Simulation summary

Be2TeS [P2/m]
functional: PBEsol+D3(BJ)
incompressibility: 42 GPa